Compound	System	Theory	Remark	Result
gaseous InI	-	ωB97M-V//PBE0-D3(BJ)	-	multiplicity (2S + 1) of the ground state 1
gaseous W(OH)3⁺	cation of: trihydroxotungsten	ωB97M-V//ωB97X-D3(BJ)	-	multiplicity of the most stable spin state 1
gaseous Al(NH3)⁻	in loosely held pieces, anion of: amminealuminium	ωB97M-V//ωB97X-D3(BJ)	-	multiplicity of the most stable spin state 3
gaseous FeCp(NH2)⁻	anion of: amido(cyclopentadienyl)iron	ωB97M-V//ωB97X-D3(BJ)	-	multiplicity of the most stable spin state 4
gaseous CoCp(CO)(NH3)⁻	in loosely held pieces, anion of: ammine(carbonyl)(cyclopentadienyl)cobalt	ωB97M-V//ωB97X-D3(BJ)	spin-contaminated	multiplicity of the most stable spin state 2
gaseous WFCl⁺	cation of: chlorofluorotungsten	ωB97M-V//ωB97X-D3(BJ)	-	multiplicity of the most stable spin state 4
gaseous TaO(OH)2⁺	cation of: dihydroxooxotantalum	ωB97M-V//ωB97X-D3(BJ)	-	multiplicity of the most stable spin state 1
gaseous Ir(dmae)⁻	anion of: (2-dimethylaminoethoxo)iridium	ωB97M-V//ωB97X-D3(BJ)	a ground state's spin is unsure	multiplicity of the most stable spin state 4
gaseous NiClBr⁺	cation of: bromochloronickel	ωB97M-V//ωB97X-D3(BJ)	a ground state's spin is unsure	multiplicity of the most stable spin state 4
gaseous Sb(NMe2)⁺	cation of: (dimethylamido)antimony	ωB97M-V//ωB97X-D3(BJ)	-	multiplicity of the most stable spin state 2
gaseous BEt	-	ωB97M-V//PBE0-D3(BJ)	-	multiplicity (2S + 1) of the ground state 1
gaseous RhMe(CO)3	name: tricarbonyl(methyl)rhodium	ωB97M-V//ωB97X-D3(BJ)	-	multiplicity of the most stable spin state 1
gaseous TaHCl2	name: dichlorohydridotantalum	ωB97M-V//ωB97X-D3(BJ)	-	multiplicity of the most stable spin state 3
gaseous Ti(OH)⁻	anion of: hydroxotitanium	ωB97M-V//ωB97X-D3(BJ)	-	multiplicity of the most stable spin state 3
gaseous Nb(NMe2)4⁺	cation of: tetrakis(dimethylamido)niobium	ωB97M-V//ωB97X-D3(BJ)	-	multiplicity of the most stable spin state 1
gaseous CoI(CO)⁺	cation of: carbonyliodocobalt	ωB97M-V//ωB97X-D3(BJ)	a ground state's spin is unsure	multiplicity of the most stable spin state 4
gaseous Ga(CH2)(CH3)2	-	ωB97M-V//ωB97X-D3(BJ)	-	lowest-energy spin multiplicity 2
gaseous Mn(EtCp)2⁺	cation of: bis(ethylcyclopentadienyl)manganese	ωB97M-V//ωB97X-D3(BJ)	-	multiplicity of the most stable spin state 3
gaseous RuCpEt⁺	cation of: (cyclopentadienyl)(ethyl)ruthenium	ωB97M-V//ωB97X-D3(BJ)	-	multiplicity of the most stable spin state 2
gaseous AgS⁺	cation of: silver monosulfide	ωB97M-V//ωB97X-D3(BJ)	-	multiplicity of the most stable spin state 3
gaseous WBr3⁻	anion of: tungsten tribromide	ωB97M-V//ωB97X-D3(BJ)	-	multiplicity of the most stable spin state 5
gaseous ClF2⁺	cation of: chlorine difluoride	ωB97M-V//ωB97X-D3(BJ)	-	multiplicity of the most stable spin state 1
gaseous Ta(NEtMe)2⁺	rearranged, cation of: bis(ethylmethylamido)tantalum	ωB97M-V//ωB97X-D3(BJ)	a ground state's spin is unsure	multiplicity of the most stable spin state 3
gaseous VS2⁻	anion of: vanadium disulfide	ωB97M-V//ωB97X-D3(BJ)	-	multiplicity of the most stable spin state 3
gaseous W(PF3)2	name: bis(trifluorophosphine)tungsten	ωB97M-V//ωB97X-D3(BJ)	-	multiplicity of the most stable spin state 3
gaseous RuMeCl	name: chloro(methyl)ruthenium	ωB97M-V//ωB97X-D3(BJ)	a ground state's spin is unsure	multiplicity of the most stable spin state 5
gaseous GeClI	name: chloroiodogermylene	ωB97M-V//ωB97X-D3(BJ)	-	multiplicity of the most stable spin state 1
gaseous MoO2(OMe)⁺	cation of: methoxodioxomolybdenum	ωB97M-V//ωB97X-D3(BJ)	-	multiplicity of the most stable spin state 1
gaseous RuOF3	-	ωB97M-V//PBE0-D3(BJ)	-	multiplicity of the electronic ground state 2
gaseous PtF2⁺	cation of: platinum difluoride	ωB97M-V//ωB97X-D3(BJ)	-	multiplicity of the most stable spin state 4
gaseous Sn(iPr)	name: isopropyltin	ωB97M-V//ωB97X-D3(BJ)	-	multiplicity of the most stable spin state 2
gaseous ZrF(OH)⁺	cation of: fluoro(hydroxo)zirconium	ωB97M-V//ωB97X-D3(BJ)	-	multiplicity of the most stable spin state 2